| Compound | Space group | Method | Density [g/cm³] | Cohesive energy [eV/atom] |
|---|---|---|---|---|
| Rb2LiAlF6 | Pmm2 | r2SCAN | 3.86 | 4.64 |